DFT results

Task: estimate the r2SCAN+rVV10 result for Y5BTe4 (space group I4).
Answer: colour parameter L* 60, CIELAB red-green coordinate a* -2, CIELAB yellow-blue coordinate b* -1 and C*ab 2

Q: What does r2SCAN give for Sc7Sn3N2 (space group I4/mmm)?
A: The colour parameter L* is 72, the CIELAB red-green coordinate a* is 1, the CIELAB yellow-blue coordinate b* is 4 and the C*ab is 4.

Task: estimate the r2SCAN result for monoclinic Ca₄MgAu (space group C2/c, monoclinic).
Answer: colour parameter L* 89, CIELAB red-green coordinate a* -1, CIELAB yellow-blue coordinate b* 6 and C*ab 6

Task: estimate the r2SCAN result for Co3Pt (space group I4/mmm).
Answer: colour parameter L* 83, CIELAB red-green coordinate a* 2, CIELAB yellow-blue coordinate b* 0.00 and C*ab 2

Q: What does r2SCAN give for tetragonal LuNi₂Si₂ (space group I4/mmm, tetragonal)?
A: The colour parameter L* is 72, the CIELAB red-green coordinate a* is 6, the CIELAB yellow-blue coordinate b* is 7 and the C*ab is 9.

Q: What does r2SCAN give for cubic MnNiRuSi (space group F4̄3m, cubic)?
A: The colour parameter L* is 76, the CIELAB red-green coordinate a* is -1, the CIELAB yellow-blue coordinate b* is 5 and the C*ab is 5.

Q: What does r2SCAN give for TaVW6 (space group P4/mmm)?
A: The colour parameter L* is 79, the CIELAB red-green coordinate a* is 2, the CIELAB yellow-blue coordinate b* is 2 and the C*ab is 3.

Task: estimate the r2SCAN result for monoclinic La₃Mg₇Ga₄ (space group C2/m, monoclinic).
Answer: colour parameter L* 80, CIELAB red-green coordinate a* 1, CIELAB yellow-blue coordinate b* -1 and C*ab 1

Q: What does r2SCAN give for tetragonal Y₂PSe (space group I4₁/amd, tetragonal)?
A: The colour parameter L* is 46, the CIELAB red-green coordinate a* is -14, the CIELAB yellow-blue coordinate b* is -14 and the C*ab is 20.

Q: What does r2SCAN give for tetragonal Mg₂IrAu (space group I4/mmm, tetragonal)?
A: The colour parameter L* is 83, the CIELAB red-green coordinate a* is 0.00, the CIELAB yellow-blue coordinate b* is 6 and the C*ab is 6.

Q: What does r2SCAN give for tetragonal HfTi₂Rh (space group P4/mmm, tetragonal)?
A: The colour parameter L* is 80, the CIELAB red-green coordinate a* is 0.00, the CIELAB yellow-blue coordinate b* is 8 and the C*ab is 8.

Task: estimate the r2SCAN result for Mg3Zn7Al2 (space group R-3m).
Answer: colour parameter L* 90, CIELAB red-green coordinate a* 1, CIELAB yellow-blue coordinate b* -1 and C*ab 1

Task: estimate the r2SCAN+rVV10 result for rhombohedral CaY₂P (space group R3̄m, rhombohedral).
Answer: colour parameter L* 64, CIELAB red-green coordinate a* 4, CIELAB yellow-blue coordinate b* 12 and C*ab 13

Task: estimate the r2SCAN result for orthorhombic Ca₃Ni₃Al (space group Cmcm, orthorhombic).
Answer: colour parameter L* 78, CIELAB red-green coordinate a* 1, CIELAB yellow-blue coordinate b* -1 and C*ab 1

Task: estimate the r2SCAN result for tetragonal YNb₂Pd₉ (space group I4/mmm, tetragonal).
Answer: colour parameter L* 80, CIELAB red-green coordinate a* -1, CIELAB yellow-blue coordinate b* -1 and C*ab 1

Q: What does r2SCAN give for tetragonal manganese (space group I4/mmm, tetragonal)?
A: The colour parameter L* is 66, the CIELAB red-green coordinate a* is -4, the CIELAB yellow-blue coordinate b* is 6 and the C*ab is 7.

Q: What does r2SCAN give for monoclinic Ca₂MgIr₂In₃ (space group Cm, monoclinic)?
A: The colour parameter L* is 77, the CIELAB red-green coordinate a* is 1, the CIELAB yellow-blue coordinate b* is 4 and the C*ab is 4.

Q: What does r2SCAN give for trigonal La₃In₂Al (space group P3̄m1, trigonal)?
A: The colour parameter L* is 82, the CIELAB red-green coordinate a* is -5, the CIELAB yellow-blue coordinate b* is -1 and the C*ab is 5.

Task: estimate the r2SCAN result for rhombohedral Y₈SiAs₄S₃ (space group R3̄m, rhombohedral).
Answer: colour parameter L* 60, CIELAB red-green coordinate a* 3, CIELAB yellow-blue coordinate b* -5 and C*ab 6

Task: estimate the r2SCAN result for tetragonal HfZr₅Si₄ (space group P4/m, tetragonal).
Answer: colour parameter L* 75, CIELAB red-green coordinate a* 0.00, CIELAB yellow-blue coordinate b* 5 and C*ab 5

Q: What does r2SCAN give for CoNiSn6 (space group C2/m)?
A: The colour parameter L* is 83, the CIELAB red-green coordinate a* is 1, the CIELAB yellow-blue coordinate b* is 2 and the C*ab is 2.

Q: What does r2SCAN give for monoclinic Pt₃Sn₄ (space group C2/m, monoclinic)?
A: The colour parameter L* is 80, the CIELAB red-green coordinate a* is 1, the CIELAB yellow-blue coordinate b* is 0.00 and the C*ab is 1.

Task: estimate the r2SCAN result for Ca2Rh5Ga2Sb (space group P4/mbm).
Answer: colour parameter L* 78, CIELAB red-green coordinate a* 2, CIELAB yellow-blue coordinate b* 11 and C*ab 11

Task: estimate the r2SCAN result for tetragonal LaYSn₆ (space group P4/mmm, tetragonal).
Answer: colour parameter L* 88, CIELAB red-green coordinate a* -1, CIELAB yellow-blue coordinate b* 2 and C*ab 2

Q: What does r2SCAN+rVV10 give for orthorhombic LaAsSe (space group Cmce, orthorhombic)?
A: The colour parameter L* is 66, the CIELAB red-green coordinate a* is 4, the CIELAB yellow-blue coordinate b* is 0.00 and the C*ab is 4.

Q: What does r2SCAN give for BaPdCuP2 (space group I-4m2)?
A: The colour parameter L* is 70, the CIELAB red-green coordinate a* is 0.00, the CIELAB yellow-blue coordinate b* is -2 and the C*ab is 2.

Task: estimate the r2SCAN result for orthorhombic Ca₂LaAg₄ (space group Immm, orthorhombic).
Answer: colour parameter L* 83, CIELAB red-green coordinate a* 1, CIELAB yellow-blue coordinate b* 3 and C*ab 3

Task: estimate the r2SCAN result for orthorhombic Hf₄GeN₂ (space group Cmcm, orthorhombic).
Answer: colour parameter L* 77, CIELAB red-green coordinate a* -1, CIELAB yellow-blue coordinate b* 8 and C*ab 8

Task: estimate the r2SCAN result for tetragonal La₂Ir₄GaAs₃ (space group P4̄m2, tetragonal).
Answer: colour parameter L* 72, CIELAB red-green coordinate a* 4, CIELAB yellow-blue coordinate b* -1 and C*ab 4

Q: What does r2SCAN give for orthorhombic Hf₄Ni₃Cu (space group Pmm2, orthorhombic)?
A: The colour parameter L* is 77, the CIELAB red-green coordinate a* is -2, the CIELAB yellow-blue coordinate b* is 4 and the C*ab is 4.

Task: estimate the r2SCAN result for tetragonal WNiPt₆ (space group I4/mmm, tetragonal).
Answer: colour parameter L* 85, CIELAB red-green coordinate a* 2, CIELAB yellow-blue coordinate b* 1 and C*ab 2

Q: What does r2SCAN+rVV10 give for orthorhombic In₄Sb₃P (space group Pmm2, orthorhombic)?
A: The colour parameter L* is 70, the CIELAB red-green coordinate a* is 1, the CIELAB yellow-blue coordinate b* is 2 and the C*ab is 2.